First-principles data

[r2SCAN meta-GGA] ZnO, (100) film, about 11 Å thick, with Cu for the outermost Zn (remark: doubtful: a missing or small moment may come from starting with too little spin, or none): work function φ = 5.75 eV